DFT results

[r²SCAN] LiZr₂(AsO₄)₃ (space group R-3c): E_f = -2.25 eV per atom
[r²SCAN+rVV10] SnSiSe₃ (space group P-31m): E_f = -0.45 eV per atom